Computed values

At the derived from the RPA on the volume (on r2SCAN's orbitals) level, Si3Th2 [Imm2] shows a thorium density in the compound from the random-phase approximation of 6.70 g/cm^3.